First-principles data

Calculations on p-type conduction in CuYOSe (space group P4/nmm) with r²SCAN + SOC yield a thermoelectric power at 900 K and a carrier density of 1e+18 cm⁻³ of 742 μV K⁻¹, a thermoelectric power at 900 K and a carrier density of 1e+19 cm⁻³ of 544 μV K⁻¹, a thermoelectric power at 900 K and a carrier density of 1e+20 cm⁻³ of 347 μV K⁻¹ and a thermoelectric power at 900 K and a carrier density of 1e+21 cm⁻³ of 164 μV K⁻¹. Calculations on p-type conduction in SrTiB$_2$O$_6$ (space group R-3) with r²SCAN + SOC yield a thermoelectric power at 900 K and a carrier density of 1e+18 cm⁻³ of 850 μV K⁻¹, a thermoelectric power at 900 K and a carrier density of 1e+19 cm⁻³ of 652 μV K⁻¹, a thermoelectric power at 900 K and a carrier density of 1e+20 cm⁻³ of 454 μV K⁻¹ and a thermoelectric power at 900 K and a carrier density of 1e+21 cm⁻³ of 256 μV K⁻¹. Calculations on electrons in Na2PdH4 (space group I4/mmm) with HSE06 + SOC yield a thermoelectric power at 900 K and a carrier density of 1e+18 cm⁻³ of -635 μV K⁻¹, a thermoelectric power at 900 K and a carrier density of 1e+19 cm⁻³ of -437 μV K⁻¹, a thermoelectric power at 900 K and a carrier density of 1e+20 cm⁻³ of -245 μV K⁻¹ and a thermoelectric power at 900 K and a carrier density of 1e+21 cm⁻³ of -87 μV K⁻¹. With HSE06, we obtain for p-type conduction in Sm$_2$C$_3$N$_6$ (space group C2/m) a thermoelectric power at 900 K and a carrier density of 1e+18 cm⁻³ of 766 μV K⁻¹, a thermoelectric power at 900 K and a carrier density of 1e+19 cm⁻³ of 568 μV K⁻¹, a thermoelectric power at 900 K and a carrier density of 1e+20 cm⁻³ of 371 μV K⁻¹ and a thermoelectric power at 900 K and a carrier density of 1e+21 cm⁻³ of 180 μV K⁻¹. With r²SCAN + SOC, we obtain for holes in Na3In(PO4)2 (space group C2/m) a thermoelectric power at 900 K and a carrier density of 1e+18 cm⁻³ of 762 μV K⁻¹, a thermoelectric power at 900 K and a carrier density of 1e+19 cm⁻³ of 564 μV K⁻¹, a thermoelectric power at 900 K and a carrier density of 1e+20 cm⁻³ of 366 μV K⁻¹ and a thermoelectric power at 900 K and a carrier density of 1e+21 cm⁻³ of 178 μV K⁻¹. Calculations on electrons in the conduction band of Sn$_2$GeF$_6$ (space group P-1) with HSE06 + SOC yield a thermoelectric power at 900 K and a carrier density of 1e+18 cm⁻³ of -677 μV K⁻¹, a thermoelectric power at 900 K and a carrier density of 1e+19 cm⁻³ of -479 μV K⁻¹, a thermoelectric power at 900 K and a carrier density of 1e+20 cm⁻³ of -284 μV K⁻¹ and a thermoelectric power at 900 K and a carrier density of 1e+21 cm⁻³ of -108 μV K⁻¹. With HSE06 + SOC, we obtain for p-type conduction in MgAg$_2$GeS$_4$ (space group I-4) a thermoelectric power at 900 K and a carrier density of 1e+18 cm⁻³ of 816 μV K⁻¹, a thermoelectric power at 900 K and a carrier density of 1e+19 cm⁻³ of 617 μV K⁻¹, a thermoelectric power at 900 K and a carrier density of 1e+20 cm⁻³ of 419 μV K⁻¹ and a thermoelectric power at 900 K and a carrier density of 1e+21 cm⁻³ of 221 μV K⁻¹. With HSE06 + SOC, we obtain for electrons in the conduction band of SnCdAsP (space group I2$_1$2$_1$2$_1$) a thermoelectric power at 900 K and a carrier density of 1e+18 cm⁻³ of -291 μV K⁻¹ and a thermoelectric power at 900 K and a carrier density of 1e+19 cm⁻³ of -132 μV K⁻¹. Calculations on electrons in the conduction band of wurtzstannite copper zinc silicon selenide with HSE06 + SOC yield a thermoelectric power at 900 K and a carrier density of 1e+18 cm⁻³ of -422 μV K⁻¹, a thermoelectric power at 900 K and a carrier density of 1e+19 cm⁻³ of -235 μV K⁻¹ and a thermoelectric power at 900 K and a carrier density of 1e+20 cm⁻³ of -125 μV K⁻¹. Calculations on p-type conduction in Ga$_3$O$_7$P (space group R3m) with HSE06 + SOC yield a thermoelectric power at 900 K and a carrier density of 1e+18 cm⁻³ of 865 μV K⁻¹, a thermoelectric power at 900 K and a carrier density of 1e+19 cm⁻³ of 667 μV K⁻¹, a thermoelectric power at 900 K and a carrier density of 1e+20 cm⁻³ of 468 μV K⁻¹ and a thermoelectric power at 900 K and a carrier density of 1e+21 cm⁻³ of 271 μV K⁻¹. With r²SCAN + SOC, we obtain for electrons in In2SnS (space group I-42d) (remark: The undoped crystal's own electrons and holes change the coefficient by 10 μV/K or more up to 10¹⁸ per cm³ at 300 K, up to 10¹⁸ at 600 K and up to 10¹⁹ at 900 K, and the second set's often at heavier doping and lower temperature too. Those values hang on the gap, and on giving electrons and holes the same relaxation time. r2SCAN can close a real gap. HSE06 gives these bands a gap of 0.25 eV) a thermoelectric power at 900 K and a carrier density of 1e+18 cm⁻³ of -70 μV K⁻¹ and a thermoelectric power at 900 K and a carrier density of 1e+19 cm⁻³ of -79 μV K⁻¹. With HSE06 + SOC, we obtain for electrons in the conduction band of Ca$_{10}$P$_6$O$_{24}$Se (space group P-3) a thermoelectric power at 900 K and a carrier density of 1e+18 cm⁻³ of -626 μV K⁻¹, a thermoelectric power at 900 K and a carrier density of 1e+19 cm⁻³ of -428 μV K⁻¹, a thermoelectric power at 900 K and a carrier density of 1e+20 cm⁻³ of -237 μV K⁻¹ and a thermoelectric power at 900 K and a carrier density of 1e+21 cm⁻³ of -72 μV K⁻¹.